DFT results

FePd9 (space group P-6m2, #187) by EAM (force field) → atomic volume 14.5 Å³ per atom
MgCdHg2S4 (space group Pmm2, #25) by r2SCAN → hole eff. mass (directional harmonic avg.) 0.320 m_0
Cd3Zn2S3Se2 (space group R3m, #160), -4.5% uniaxial strain along [1-100] by LDA → conduction-band effective mass 0.10 m_0
gallium niobate (GaNbO4) (space group P-4m2, #115) by optB88-vdW → theoretical VBM–CBM gap 2.19 eV
vanadium(III) oxyfluoride (VOF) (space group Pnma, #62) by LDA → net magnetic moment μ 0.67 μ_B/atom
Ta3VN4O4 (space group Cm, #8) by r2SCAN → conduction-band effective mass 1.17 m_0
ZrTe (space group P-6m2), +0.75% biaxial strain in the (0001) plane by MACE-MPA-0 (machine-learned potential) → lowest optical-branch frequency at the BZ center (negative for an imaginary mode) 172.0 cm-1
Ti3O5 (space group C2/m), +1% biaxial strain in the (100) plane, other dimensions held by PBEsol → density of states N(E) averaged over approximately EF ± 0.4 eV 0.393 states/eV per atom, strain energy 2.976 meV atom⁻¹, average in-plane stress (tensile positive) 4.832 GPa
Cd2SnSiO6 (space group R3, #146), on the lattice of Mg2SnSiO6 by HSE06 → theoretical lowest direct bandgap 4.491 eV
TiNbGe4 (space group F222), at 10 GPa by PBEsol → density of states N(E) averaged over approximately EF ± 0.2 eV 0.290 states/eV per atom
Zn2Cd2SeTe3 (space group R3m, #160), -2.4% biaxial strain in the (0001) plane by Stillinger-Weber (force field) → atomic volume 28.7 Å³ per atom
Zn2C (space group Fm-3m, #225) by HSE06 → theoretical VBM–CBM gap 0.84 eV
Mn6RuPd (space group P-6m2, #187), +0.75% biaxial strain in the (0001) plane by MACE-MPA-0 (machine-learned potential) → strain energy 1.022 meV atom⁻¹, average in-plane stress (tensile positive) 1.692 GPa
manganese aluminum boride MAB phase (space group Cmmm, #65), -2.4% uniaxial strain along [100], other dimensions held by PBE → average nearest-neighbor distance 1.987 Å, minimum first-shell distance around B 1.726 Å, maximum first-shell B–neighbour separation r_max 1.726 Å
BSb, sheet by r2SCAN → IP 4.66 eV
WSiC2 (space group P63mc, #186), -3% uniaxial strain along [11-20] by r2SCAN → density of states N(E) averaged over approximately EF ± 0.2 eV 0.340 states/eV per atom
gallium tantalate (GaTaO4) (space group I41/amd, #141) by MACE-MPA-0 (machine-learned potential) → ΔEf -2.50 eV/atom
In2BSb3 (space group Imm2, #44) by PBE+D3(BJ) → theoretical VBM–CBM gap 0.00 eV
IrSi2 (space group Fm-3m), +2.4% uniaxial strain along [001], other dimensions held by optB88-vdW (remark: without LO-TO splitting) → highest-frequency Γ mode without LO–TO splitting 285 cm-1
MnAu2 (space group I4/mmm, #139) by PBE → density of states N(E) averaged over approximately EF ± 0.2 eV 0.331 states/eV per atom, average electron speed at the Fermi level 7.850 10⁵ m/s, DOS spin polarization near EF -6.15 %, maximum site-projected spin moment 3.879 μ_B, isotropically averaged Drude plasma energy 6.393 eV, bare in-plane plasma frequency ωp,ab 6.460 eV [measured: ordered moment 3 μB (CaC2 type, for Mn)]
Al2SeS, freestanding sheet by HSE06 → CBM depth below vacuum 3.78 eV
SrTiO3 (space group P4mm), +1.6% biaxial strain in the (001) plane by PBEsol → lowest optical-branch frequency at the BZ center (negative for an imaginary mode) -168.4 cm-1
Ta3Co5C2 (space group P4/mbm) by PBE → cell length a 9.073 Å, c-axis length 2.786 Å
MgZn3Se4 (space group P3m1, #156), on the lattice of MgZn3S4 by HSE06 → theoretical lowest direct bandgap 3.321 eV